First-principles data

At the RPBE//rev-vdW-DF2 level, the splitting of surface-bound N2H4 into 2 surface-bound NH2 fragments on molybdenum(110) with a pre-existing chlorine coverage of 8.9 atoms per nm² (cell cross-section 1.12 nm^2) (remark: the layer rearranges into a higher form than its reference, and a lower one may exist; the reactant is unbound in this method, so this means little) shows an activation energy from the adsorbed reactant of 0.81 eV. According to optB88-vdW//rev-vdW-DF2, the reaction CF2O* → CFO* + F* on Ir(211) (remark: the same calculation in rev-vdW-DF2 missed its lab check) has an activation energy from the adsorbed reactant of 0.30 eV and an E_a,app (from the gas-phase reactant) of -0.81 eV. According to rev-vdW-DF2, splitting of CCHC(C)O* into co-products CHC* and CCO* on the (10-11) face of ruthenium (remark: this method missed its lab check) has an activation energy from the adsorbed reactant of 0.76 eV. According to optB88-vdW//rev-vdW-DF2, the reaction Rh(acac)(cod)* → Rh(cod)* + acac* on Rh(111) precovered with 0.6 acac per nm² (1.57 nm² cell, acac: acetylacetonate, cod: 1,5-cyclooctadiene) (remark: the same calculation in rev-vdW-DF2 missed its lab check on clean surfaces' barriers; DFT didn't follow the whole path) has an activation energy from the adsorbed reactant of 0.34 eV and an E_a,app (from the gas-phase reactant) of -2.41 eV.